Crystal & Space group & Theory & Width of the hyperbolic region [eV] & avg. Im ε_inter for λ from 800 to 2500 nm \\
\hline
CsAuGa2 & No. 63 & DFT (r2SCAN) & 0.43 & 26 \\
LaMg6Ag2 & No. 123 & DFT (r2SCAN) & 0.00 & 37 \\